DFT results

When the cell's unreacted Si-H bonds (14, held in place) around the step H* + H* → H2(g) (with both atoms from the first of two neighbouring top atoms that aren't dimerised (SiH-H and SiH-H); each site atom also has an outer H) on Si(001)-(2×1) surface covered with adsorbed hydrogen (in-plane cell area of 2.4 nm²) is calculated with PBEsol Born charges (remark: not checked against measurements; rough, from few k-points), the summed IR stretch intensity (before the step, E ⊥ surface) is 184 km/mol.

When the cell's unreacted O-H bonds (6, held in place) around the step O-SiH3* + H2O → O-SiH2(OH)* + H2 (earlier: SiH3(NiPr2) binds at O-H and loses NiPr2 as HNiPr2) on α-cristobalite SiO2(101) with 4.9 single silanols per nm² (1.6 nm² cell) is calculated with PBEsol Born charges (remark: not checked against measurements; rough, from few k-points), the summed IR stretch intensity (before the step, E ⊥ surface) is 37 km/mol.

We ran PBEsol Born charges on the cell's unreacted O-H bonds (14, held in place) around the step O-H* + MoF6 → O-MoF5* + HF on hydroxyl-terminated α-Al₂O₃(0001) (15.3 μ-OH/nm²) (in-plane cell area of 1.4 nm²) (remark: not checked against measurements; rough, from few k-points) and found that its summed IR stretch intensity (before the step, E ⊥ surface) is 81 km/mol.

We ran PBEsol Born charges on the cell's unreacted Ge-H bonds (5, held in place) around the step Ge-H* + MoO2Cl2 → Ge-MoO2Cl* + HCl on Ge(100)-(2×1) with the dangling bond of each dimer atom saturated by H (in-plane cell area of 1.3 nm²) (remark: not checked against measurements; the product may have lower forms; rough, from few k-points) and found that its total stretching-mode intensity IIR after the reaction step (surface-normal field) is 61 km/mol.